formula; space group; system; functional; result
gamma-copper monobromide; -; (110) face, 12.1 Å film; PBE; E_vac − E_VBM 5.20 eV
niobium monophosphide (NbP); No. 109; -; LDA; formation enthalpy -1.12 eV/atom
Pb2Sn4Se3Te3; No. 10; Bi_Pb (next to 2 Se and 4 Te), 1 in 4; PBEsol; "lattice parameter a 7.512 Å; lattice constant b 4.374 Å; length of lattice vector c 10.65 Å; average distance from the impurity site to the 6 nearest atoms 3.097 Å; volume change per atom 0.198 %"
W4SSe7; No. 156; -; PBE0@PBE; "computed largest Eg near the Fermi energy 1.951 eV; computed gap between the highest occupied and lowest unoccupied levels 1.951 eV"
Hf3S4Se2; -; two-dimensional (2D) nanosheet; PW91; electron affinity 5.14 eV
Co2Ag2Al3; Cm; -; SevenNet-l3i5 (machine-learned potential); "modulus of rigidity (Hill average) 26.05 GPa; Hill-averaged Young's modulus 72.13 GPa; Poisson's ratio (Hill) 0.384; isotropic aggregate VP 4.617 km/s; polycrystalline transverse sound velocity 2.001 km/s; Debye temperature ΘD from the average sound velocity 272.2 K"
Zr2MoRh3; R-3m; under -1.5% of biaxial strain in the (0001) plane ({111} on the underlying cubic axes); PBE; "lattice parameter a 5.265 Å; length of lattice vector c 12.56 Å"
tetrapalladium sulfide (Pd4S); No. 114; (001) face, 5.5 Å film; PBEsol; γ_surf 1.29 J/m²